an O vacancy in amorphous In-Ga-Zn oxide (In:Ga:Zn = 3:2:1)
functional: DD-PBE0
remark: a learned potential made the glass; not checked against measurements
sample-to-sample standard deviation of the long-range migration barrier out of the deepest site, charge state +2: 0.22 eV

H at an interstitial site in amorphous In-Ga-Zn oxide (In:Ga:Zn = 1:3:2 at. ratio)
functional: DD-PBE0
remark: a learned potential made the glass; the activation energy is too high, to judge by measurements
sample-to-sample standard deviation of the long-range migration barrier out of the deepest site, charge state +1: 0.14 eV